r2SCAN+rVV10 run on PbSnFe (space group #46), AFM, alternating (001) planes (remark: doubtful: it includes the strain energy of another functional's geometry) finished: ΔE relative to the FM-initialized calculation = 0.52 meV per Fe atom